Computed values

NV⁻ + Si(side) + Si(back) in a diamond host with lattice strain (+1%, +1%, +0.5%) | VASP (PBE) | D value 2886 MHz | rhombic fine-structure parameter E 612 MHz | a_iso(¹³C) at C1 137 MHz
NV⁻ in 3C-SiC with side Ge and back Sn at (+2, +0.8, 0)% strain | PBE spin-spin tensor | D value 1448 MHz
NV⁻ in 3C-SiC with back C+Sn+Sn at (+2, +2, 0)% strain | VASP (PBE) | D value 1745 MHz | rhombic fine-structure parameter E 390 MHz | a_iso(¹³C) at C1 41.7 MHz